r²SCAN+rVV10 with HSE06 band edges gives Pbcn FeAl3Si2(100) on P21/c ZrO2(110) (remark: this method failed a lab check: a barrier's change between two metals on one substrate) an n-type barrier height of 1.17 eV and a p-type barrier height of 4.03 eV.
r²SCAN+rVV10 predicts that R-3m KHoS2(0001) on Cmcm BaZnOS(011) has a separation work of 0.80 J/m2, a closest atomic contact across the interface of 2.60 angstrom and an interface dipole potential step ΔV of -2.10 eV.
r²SCAN+rVV10 with HSE06 band edges predicts that a film of Al2O3 (100) (C2/m) on SiGe (110) (F-43m) has a valence band offset Ev(Al2O3) − Ev(SiGe) of -3.60 eV and a conduction band offset Ec(Al2O3) − Ec(SiGe) of 2.03 eV.
r2SCAN gives the ZnO (000-1)–TiPt3 interface a specific interface energy γi of 0.17 J/m2.